With DFT (r2SCAN), we obtain for O on As's site next to Si on Al's site in zinc-blende AlAs (space group F-43m) (charge 0, C3v symmetry, local vibrational mode: the 7th highest of 8, shared by the defect's O and Si, in a phonon gap) a fraction of the mode's kinetic energy on an Al atom 1.90 Å from the defect's O (largest fraction among 3 such atoms) of 0.03, a KE(Al)/KE(mode) for Al at 1.90 Å from defect O (2nd highest ratio of 3 such atoms) of 0.03, a kinetic energy distribution (KED) fraction for the 3rd most contributing of 3 Al atoms located 1.90 Å from the defect O of 0.02 and a tilt of the defect Si atom's oscillation direction away from ⟨111⟩ of 0 °.

With LAK on r²SCAN geometries, we obtain for an O atom (bonded to 4 In; 2.76 Å from the defect) at an O vacancy (charge +2; the missing O was bonded to 3 In; nearest metals In at 2.3 Å, In at 2.5 Å, In at 2.8 Å, In at 3.0 Å and In at 3.1 Å) in amorphous In-Ga-Zn oxide (In:Ga:Zn = 4:1:1) (remark: such values missed their lab check; a learned potential made the glass) a ¹⁷O quadrupolar coupling constant C_Q of 2.92 MHz.

Calculations on an Al atom (bonded to 4 O at 1.75 to 1.84 Å; 2.2 Å from the defect's centre; 4.1 Å into the amorphous Al2O3 from the interface at the Ga face (0001) of Al0.25Ga0.75N) at an O vacancy (charge +2; 3.6 Å into the amorphous Al2O3 from the interface at the Ga face (0001) of Al0.25Ga0.75N) in a stack of Al2O3 on Al0.25Ga0.75N(0001) with PBEsol ΔSCF on HSE06 geometries (remark: atoms' shifts narrowly missed their lab check; one small model of the interface; the glass has partly ordered; includes a wider rearrangement of the stack; the frozen core made Al's shifts 12% off in test molecules) yield an Al 2p chemical shift relative to the same atom in the absence of the defect of 1.23 eV, an initial-state Al 2p binding energy shift relative to the same atom in the defect-free structure of 1.24 eV and a final-state term of ΔE_B(Al 2p) relative to the same atom in the defect-free model of -0.01 eV.

With rev-vdW-DF2, we obtain for an ordered monolayer of the carboxylic acid C12H25NO2 (R-COOH → RCOO* + ½ H2, R = 11-aminoundecyl) on clean Pt(111) (molecular coverage 3.75 nm⁻², 1 per periodic cell) (remark: this kind of calculation missed its lab check) a monolayer thickness d between the uppermost atoms of the uncoated substrate and of the molecules, neglecting H of 12.8 Å.

With r²SCAN on r²SCAN+rVV10 geometries, we obtain for an F atom (in F4S, which has no bond to the surface; bonded to S; accepting an H bond from N; one of 2 alike) of reacted SF6 (split into F4S (with no bond to the surface) and 2 × F (on Ti)) on (111) surface of TiN with a full NH overlayer where the next nitrogen layer would lie (at a coverage of 1.08/nm²) (remark: an idealized termination; other products may be lower; a charge-transfer final state, so the main line may lie higher) a final-state partial charge on F from Bader analysis, including the charge of the core hole of 0.01 e and an adsorbate Bader electron gain in the core-hole state (overstates charge transfer) of 0.60.

Calculations on Pd diffusing interstitially in Zr (space group P6_3/mmc, hexagonal) with DFT (r2SCAN) (remark: not checked against measurements; activation energies built on it missed their lab check) yield a 3D migration barrier of 0.19 eV.

Calculations on the 13 non-hydroxyl O atoms (those within 4 Å of the defect) at interstitial H (charge +1; as a hydroxyl; nearest metals Zn at 2.5 Å, Ga at 2.5 Å, Zn at 2.6 Å, Zn at 2.9 Å and Zn at 3.1 Å) in amorphous gallium zinc oxide with an atomic Ga:Zn ratio of 1:2 with DFT (r2SCAN) (remark: not checked against measurements; a learned potential made the glass; without the cell's charged background, about 0.2 eV higher per unit of positive charge) yield an average initial-state O 1s BE shift vs. the same atoms in the defect-free cell of 0.16 eV.

With DD-PBE0 on HSE06 geometries, we obtain for F on O's site next to Nb on Zr's site in monoclinic ZrO2 (space group P21/c) (charge +1, spin 1/2, on the O site with 3 Zr at a mean 2.09 Å, about C1 symmetry, nucleus: Nb with 6 O at 1.99 to 2.22 Å and 1 F at 2.23 Å, part of the defect and with the most spin) (remark: transition-metal guests' couplings missed their lab check; much of the isotropic part may be the PAW potential's error; the PAW potential put a test molecule's isotropic part far off; the orbital term is left out, and may be large) a ⁹³Nb Fermi contact hyperfine coupling a_iso of -265 MHz.

Calculations on an O atom (bonded to 1 In and 2 Ga; 3.38 Å from the defect) at an O vacancy (charge +2; the missing O was bonded to 2 Ga and 1 Zn; nearest metals Zn at 2.1 Å, Ga at 2.4 Å, Zn at 2.9 Å, Ga at 2.9 Å and In at 3.1 Å) in InGaZnO4 (amorphous) with DFT (r2SCAN) (remark: not checked against measurements; a learned potential made the glass; without the cell's charged background, about 0.2 eV higher per unit of positive charge; with the core hole its sign may differ) yield an initial-state O 1s core-level binding energy shift relative to the O average in the defect-free film of 0.45 eV and an initial-state O 1s core-level shift (CLS) from the same atom's binding energy in the pristine structure of 0.16 eV.

Calculations on a surface Si atom (bonded to H, 4 Ni and Si; 0.2 Å above the adsorbate-free surface's top heavy atom) beside reacted BuSH (split into C4H9S (on Si) and H (on Si)) on clean (010) face of orthorhombic NiSi (Pnma, shortest axis b) (at a coverage of 0.89/nm²) with PBEsol ΔSCF on r²SCAN+rVV10 geometries (remark: its lab check passed, but had no case like this; the thin slab distorts; the surface is metastable, as it has a lower form; other products may be lower) yield a Si 2p3/2 binding energy (referenced to the Fermi level, calibrated to one measured line) of 99.34 eV and a silicon 2p3/2 core-electron binding energy shift (ΔCEBE) from the same level in the substrate of -0.43 eV.

Calculations on H_{i}-Al_{Zr} in HfZrO4 (space group Pc, monoclinic) (N↑ − N↓ equivalent to 1 μB at q = -1 and 0 μB at q = -2, higher-lying local minimum at q = -1) with r²SCAN + one-dimensional multiphonon theory with HSE06 coupling (remark: one charge is never the lowest (negative U); the host also self-traps holes; from an extrapolated curve; near or past the s-wave limit, so it only shows fast capture; depends on where the coupling is taken; such values missed their lab check badly, and real capture can be far faster) yield a direct nonradiative multiphonon hole capture cross section at room temperature, initial charge state -2 of 1.4e-12 cm².

With r²SCAN on HSE06 geometries, we obtain for H_{i}-V_{B} in c-BN (charge +1, spin 3/2, about C3v symmetry, nucleus: N with 4 B at 1.56 to 1.57 Å, 2.41 Å from the atom with the most spin, mean of 6 alike) (remark: a state with opposed spins is lower; not HSE06's ground state) a C_Q(¹⁴N) of 0.37 MHz and a net spin within the atom's Voronoi cell of 0.054 electrons.

Calculations on B_{P} in Ga3AlP4 (space group P-43m, cubic) (ordered alloy) with DFT (r2SCAN) yield a Bader charge of the B atom in charge state 0 of -1.03 e, a Bader charge of the B atom in charge state -1 of -1.10 e and a Bader charge of the B atom in charge state -2 of -1.29 e.

With DFT (r2SCAN), we obtain for an In atom (bonded to 6 O; to 5 O without the defect; 3.12 Å from the defect) at interstitial H (charge +1; as a hydroxyl; nearest metals In at 2.8 Å, In at 2.9 Å, In at 2.9 Å, In at 3.0 Å and In at 3.0 Å) in amorphous In-Ga-Zn oxide (In:Ga:Zn = 10:1:1) (remark: such values missed their lab check, which had only other elements; a learned potential made the glass; includes a lasting rearrangement of the glass) a ¹¹⁵In quadrupolar coupling constant C_Q of -219 MHz and a η_Q of 0.62.

With DFT (r2SCAN), we obtain for F_{i}-Pt_{Si} in diamond cubic Si (space group Fd-3m, cubic) (N↑ − N↓ equivalent to 0 μB at q = +1 and 1 μB at q = 0, higher-lying local minimum at q = +1) (remark: this method missed its lab check) a (+1/0) donor level above the valence band of 0.39 eV and a (+1/0) donor level below the conduction band of 0.38 eV.

Calculations on the reaction O-Ti(OiPr)3* → O-TiH(OiPr)2* + Me2C=O (β-hydride elimination; following O-H* + Ti(OiPr)4 → O-Ti(OiPr)3* + iPrOH; the grafted Ti is bonded to one O and one OH of the surface) on OH-terminated anatase TiO2(001) with 4.7 terminal OH groups per nm² (1.28 nm² surface cell) with r²SCAN+rVV10 (remark: the saddle may be that of another motion) yield a d(Ti–H) at the TS (bond formed) of 1.74 Å, a R(C-H) in the transition-state geometry, bond broken of 2.28 Å, a R(Ti-O) in the transition-state geometry, bond broken of 2.15 Å and a lower bound on the imaginary frequency of the transition state of 93 1/cm.

With PW6B95-D3(BJ)//ωB97X-D3(BJ), we obtain for a reaction intermediate of RhCl(PF3)2(g) + SiHCl3(g) → Rh(SiCl3)(PF3)2(g) + HCl(g) (singlet spin state, its reacting bonds limited to the old rhodium–chlorine and the new rhodium–silicon) (remark: not checked against measurements) an enthalpy relative to the separated reactants at 298 K of -91.5 kJ mol⁻¹.

Calculations on Mg_{In}-Be_{In} in zinc-blende InP (space group F-43m, cubic) (charge 0, Cs symmetry, local vibrational mode: the 2nd highest of 11 found about its light atoms) with DFT (r2SCAN) (remark: the defect has a further local mode, which wasn't calculated; further local modes may be missing) yield a harmonic wavenumber of 538 1/cm and a harmonic vibrational frequency (64-site supercell, single k-point) of 537 1/cm.

Calculations on phosphorus at the symmetric [-111] tilt boundary Σ7 (321) of fcc iridium (taking the place of iridium atoms, 1.21 solute atoms per square nanometre) with DFT (r2SCAN) yield a d_min(P-Ir) of 2.33 Å, a Bader charge of the P solute of 0.24 e and an increase in normal expansion over the pure, solute-free grain boundary of 0.01 Å.

With hybrid DFT (HSE06), we obtain for an Al atom (bonded to 4 O at 1.82 to 2.09 Å and 1 Zn at 2.77 Å; 1.9 Å from the defect's centre; 0.1 Å into the amorphous InGaZn4O7 from the interface) at an O vacancy (charge 0; 0.1 Å into the amorphous Al2O3 from the interface) in a stack of amorphous Al2O3 on amorphous InGaZn4O7 (remark: one small model of the interface; includes a wider rearrangement of the stack) a ground-state IAO charge of Al of 0.83 e.

Calculations on the reaction CH2C(C)C(C)CH2* → CH2C(C)CC* + CH2* on Al/Ru-terminated RuAl(110) with optB88-vdW//rev-vdW-DF2 (remark: the same calculation in rev-vdW-DF2 missed its lab check) yield an activation barrier relative to the adsorbed reactant of 1.40 eV.

With r²SCAN with a full core hole, we obtain for an O atom (neighbours Ga at 1.86 Å (which has 4 O), Zn at 2.06 Å (4 O), In at 2.12 Å (6 O), In at 2.23 Å (6 O)) in amorphous In-Ga-Zn oxide (In:Ga:Zn = 1:1:2) (defect-free, quenched sample 5, 1 eV broadening, energy scale calibrated to ZnO's measured peak) (remark: not checked against measurements; a learned potential made the glass) a maximum cross-section σ_max of the 1st of 2 O K-edge absorption peaks of 1.21 Mb and an O K-edge XAS intensity at the top of peak 2 of 2 (as a cross section) of 0.90 Mb.

Calculations on the Pt(111)/Pca2_1-Hf0.5Zr0.5O2(111)/Pt(111) junction in short circuit (6 cation planes thick, ordered alloy, fcc Pt strained to fit the film, abrupt single-domain model, polarization counted from cubic fluorite, with 1 O added for each outermost cation at its top interface, polarized toward the top interface) with r²SCAN+rVV10 (remark: the same calculation in HSE06 missed its lab check; an electrode reconstructed) yield an electron SBH at the interface on the tail side of the polarization vector of 2.61 eV, an n-type SBH (polarization into the interface) of 3.36 eV, a hole injection barrier at the electrode from which the polarization points away of 2.01 eV and a Φ_p (P pointing toward the interface) of 1.26 eV.

Calculations on the band of the bend of OH bonded to two Hf (the 2nd highest in wavenumber of 5 such; one mode per cell) at the reacting site after the step O-H* + O-HfCl3* → (O)2HfCl2* + HCl (earlier: HfCl4 binds at O-H and loses Cl as HCl) on a-HfO2 with 6.7 surface OH sites per nm² (cell area 1.2 nm²) with rev-vdW-DF2 (remark: not checked against measurements; one small patch, and a learned potential made the glass; the product may have lower forms) yield a per-cell infrared absorption intensity for light polarized normal to the surface of 1.7 km/mol.

Calculations on V_{Ge}-Si_{Ge} in rutile GeO2 (charge -2, spin 1, about C1 symmetry, nucleus: O with 1 Si at 1.80 Å and 1 Ge at 1.93 Å, 4.16 Å from the atom with the most spin) with hybrid DFT (HSE06) yield a ¹⁷O hyperfine coupling (A_xx + A_yy + A_zz)/3 of -29.1 MHz, an A_dip(¹⁷O) (A∥ = A_iso + 2A_dip) of -65.3 MHz, a net spin within the atom's Voronoi cell of 0.851 electrons, a site-projected net spin of s character (PAW sphere) of 0.014 electrons and an atomic p spin population ρ_p (PAW sphere) of 0.693 electrons.

With r²SCAN+rVV10, we obtain for the reaction Si-O + NH3 → Si-NH2 + H-O of one molecule with one Si-O bond in densified a-SiO2 (initial state with the molecule next to one 1.65 Å bond chosen for a low-lying TS, where the attacked Si has 4 O neighbors and the leaving O has 2 Si, at 123° to that bond) (remark: the glass is a bond-switching model) a Si(attacked)–O(leaving) distance of 1.74 Å, an interatomic distance from the attacked Si center to the N of the reacting molecule of 1.89 Å, a separation of the migrating hydrogen from the molecule-derived nitrogen of 1.02 Å and an internuclear distance r from the migrating H to the leaving-group O of 2.24 Å.

Calculations on gaseous Pt(C8H8NO)2 (C8H8NO has SMILES CC([O-])=Cc1ccccn1) (from the crystal with space group P21/c, 2 formula units per primitive cell, hypothetical packing copied from the Pd analogue) with r²SCAN on an unrelaxed geometry taken from a crystal yield an energy of the S = 1 state relative to the S = 0 state of 228 kJ mol⁻¹.

Calculations on the reaction NH3* → NH2* + H* on Ru(10-15) precovered with 1.2 DMBD per nm² (1.69 nm² cell, dmbd: 2,3-dimethylbutadiene) with RPBE//rev-vdW-DF2 (remark: any barrier to entering the layer is left out) yield a transition-state energy referenced to the vapour-phase reactant of 0.15 eV.

Calculations on hexagonal 2H-WS2 (P63/mmc) with W sites 4.17% occupied by Tc (7.7×10²⁰ dopants/cm³) (bulk layered, fixed cell of the undoped crystal (r2SCAN+rVV10), periodic neutral dopants, C2v site, SOC excluded) with r²SCAN on r²SCAN+rVV10 geometries (remark: not checked against measurements; another form is close in energy, and other methods may prefer it) yield a second-lowest minority-spin Tc d conduction-band level, mean energy above the VBM of 2.03 eV, a lower band edge of the second-lowest Tc d minority-spin level in the CB above the VB edge of 1.88 eV, an E_max of the second-lowest minority-spin Tc d level in the CB, referenced to the valence band maximum of 2.20 eV, an electron occupancy of the next-to-lowest minority-spin Tc d level lying in the conduction band of 0.0 % and an on-site Tc weight of the 2nd-lowest minority-spin Tc d state in the CB of 36 %.

With ωB97M-V/SMD//B3LYP-D4 with 12 explicit outer waters plus a DLPNO-CCSD(T) correction found without them, we obtain for the reaction [Pt(C3H4N2)(H2O)3]²⁺ ⇌ [Pt(C3H4N2)(OH)(H2O)2]⁺ + H⁺ in aqueous solution (ligand, in any protonation state: imidazole) (remark: the same calculation in ωB97M-V/SMD missed its lab check; the method's mean absolute error on like measurements is 1.9 log units) a pKa value at 25 °C of -0.2.

Calculations on S_{Ge}-As_{Ge} in diamond-cubic Ge (ground-state configuration in each charge state) with DFT (r2SCAN) yield a lowest eigenvalue of the elastic dipole tensor in charge state +1, with the Fermi level at the VBM (positive for lattice expansion) of -2.4 eV, an elastic dipole P_mid (intermediate eigenvalue, positive for outward expansion of the crystal), charge +1, E_F = VBM of -2.4 eV and a P_max(q = +1, E_F = E_VBM), largest eigenvalue of the elastic dipole tensor (positive = expansion) of 11.7 eV.

With ωB97M-V/SMD//B3LYP-D4, we obtain for the intermediate in the aqueous cleavage of the Si-O bond of Si(OSiH3)3-OH (a cluster model of SiO2) by water (helped by NH4⁺) (3 further explicit waters, etchant at 1 mol/L, associative path; at this point: adduct) a Wiberg bond order between the central Si and the leaving O of 0.67, an intrinsic atomic orbital (IAO) charge on the Si center of 1.85 e and an IAO charge on the leaving O of -0.88 e.